Q: What does AM05 give for WNi3 in P63/mmc?
A: The ΔE$_f$ is -0.1 eV/atom.